Simulation summary

[r²SCAN] zinc-blende InP, P self-interstitial, charge state +3: Bader partial charge q on one phosphorus atom lying 0.0 Å from the defect center = 0.11 e, mean Bader charge on 4 P atoms at 2.4 Å from the defect centre = -0.72 e, mean Bader charge on 6 In atoms at 3.2 Å from the defect centre = 0.82 e, mean Bader charge on 5 P atoms at 5.0 Å from the defect centre = -0.80 e, mean Bader charge on 3 In atoms at 5.2 Å from the defect centre = 0.81 e